First-principles data

tetragonal CuC₈H₁₆S₄I [I4, no. 79] | r2SCAN+rVV10 shifted to the HSE06 gap | n(0) 1.85 | electronic dielectric constant 3.44 | real refractive index (589 nm) 1.89 | Δn(λ → ∞) 0.000 | optical birefringence at 589 nm 0.000 | Abbe number (ν_d) 35
triclinic C₁₂H₁₉BO₃ [P1̄, no. 2] | r2SCAN+rVV10 | effective mass of electrons 4.00 m₀
CaPd4Zn2Ga [R-3m] | r²SCAN | avg. Bader charge (Ca) 1.40 e | avg. Bader charge (Pd) -0.66 e | avg. Bader charge (Zn) 0.30 e | avg. Bader charge (Ga) 0.63 e
tetragonal La₂PtGa₈ [P4/mmm, no. 123] | r²SCAN | imaginary part of the interband dielectric function at 0.5 eV 85 | imaginary part of the interband dielectric function at 0.75 eV 49 | imaginary part of the interband dielectric function at 1 eV 41 | imaginary part of the interband dielectric function at 1.25 eV 36 | imaginary part of the interband dielectric function at 1.5 eV 32 | imaginary part of the interband dielectric function at 2 eV 28
tetragonal ZrCuSn₂ [P4/nmm, no. 129] | r²SCAN | G-modulus 46.8 GPa | Young's modulus of elasticity 122 GPa | negative ratio of transverse to axial strain 0.30 | density ρ 8.11 g cm⁻³ | bulk modulus under hydrostatic loading 101 GPa | universal elastic anisotropy (A_U) 0.23
tetragonal La₂Pd₄AgGa₃ [P4̄m2, no. 115] | r²SCAN | volume-specific absorption cross-section σ_abs/V of a small sphere in H₂O (400–700 nm) 26 μm²/μm³ | volume-specific absorption cross-section σ_abs/V of a small sphere in H₂O (700–1350 nm) 5.4 μm²/μm³
tetragonal U₂Co₂Sn [P4/mbm, no. 127] | r²SCAN | unscreened Drude plasma frequency ħω_p 2.89 eV | lowest of the three principal unscreened plasma energies 2.75 eV | lowest volume plasmon energy E_p 15.43 eV | total solar absorptance of an opaque surface 41 % | daylight transmittance of a 10 nm film 17 % | bandwidth of hyperbolic dispersion 0.00 eV
hexagonal BaAu₂Ga₃ [P6/mmm, no. 191] | r²SCAN | PDOS(E_F) of barium 5d orbitals per eV per atom of Ba 0.39 | PDOS(E_F) of gold 5d orbitals per eV per atom of Au 0.094 | PDOS(E_F) of gallium 4s orbitals per eV per atom of Ga 0.077 | PDOS(E_F) of gallium 4p orbitals per eV per atom of Ga 0.39
tetragonal Ca₂NiCoO₆ [I4/m, no. 87] | r2SCAN+U | N(E_F) 0.17 per eV per atom
MgAlH5 [C2221] | HSE06 | calculated energy gap 4.39 eV
cubic MoMnRuAl [F4̄3m, no. 216] | r²SCAN | nearest-neighbour Mn–Al distance 2.64 angstrom | nearest-neighbour Mo–Mn distance 2.64 angstrom | nearest-neighbour Mo–Ru distance 2.64 angstrom
tetragonal BaLa₅ [P4/mmm, no. 123] | r²SCAN | imaginary part of the interband dielectric function at 3 eV 7.0 | imaginary part of the interband dielectric function at 5 eV 2.3
monoclinic Li₃MnPu₂Se₆ [C2/m, no. 12] | r²SCAN | J_s 0.60 T | DOS spin polarization at E_F 100 %
C20H10F4I2N4 [P-1] | r2SCAN+rVV10 | avg. Bader charge (C) 0.33 e | avg. Bader charge (H) 0.08 e | avg. Bader charge (N) -1.28 e | avg. Bader charge (I) 0.27 e | avg. Bader charge (F) -0.68 e
rhombohedral BaNiCuGa [R3m, no. 160] | r²SCAN | volume-specific absorption cross-section σ_abs/V of a small sphere in H₂O (400–700 nm) 29 μm²/μm³ | volume-specific absorption cross-section σ_abs/V of a small sphere in H₂O (700–1350 nm) 6.7 μm²/μm³
tetragonal Ir₅Sn₆Bi [I4mm, no. 107] | r²SCAN | unscreened Drude plasma frequency ħω_p 1.62 eV | lowest of the three principal unscreened plasma energies 1.48 eV | lowest volume plasmon energy E_p 17.42 eV | total solar absorptance of an opaque surface 48 % | daylight transmittance of a 10 nm film 22 % | bandwidth of hyperbolic dispersion 0.00 eV